Compound	Symmetry	Case	Method	Remark	Result
Rh2Pd	P-3m1	-	DFT-HSE06	-	density of states within about 0.4 eV of the Fermi level 1.095 states/eV per atom
Co (cobalt)	-	(0001) slab, about 15 Å thick	DFT-PBEsol	-	density of states within about 0.2 eV of the Fermi level 1.022 states/eV per atom; spin polarisation near the Fermi level -69.95 %; largest spin moment on one atom 1.912 μB
Ag<sub>2</sub>S<sub>3</sub>	#43	(100) facet, 6.0 Å film	HISS	-	electron affinity 4.43 eV
La<sub>3</sub>PAs<sub>2</sub>	#71	-	SevenNet-l3i5 (machine-learned potential)	-	formation energy -1.61 eV/atom
BiNbO<sub>4</sub> (bismuth niobate)	#15	W substitutional on Nb (W<sub>Nb</sub>), 1 in 4	DFT (LDA)	doubtful: it includes the strain energy of another functional's geometry	substitution energy 2.96 eV
Ba<sub>3</sub>NbFe<sub>2</sub>O<sub>9</sub>	#164	-	PBEsol+DMFT	-	largest lasting moment of a d shell in the paramagnet 4.275 μB; largest instantaneous moment of a d shell 4.365 μB
ScPd<sub>6</sub>Sn<sub>2</sub>	#189	-	DFT-PBEsol	-	volume 16.4 Å³/atom
La4YIn5	P4/mmm	-	DFT-PBEsol	-	volume 28.7 Å³/atom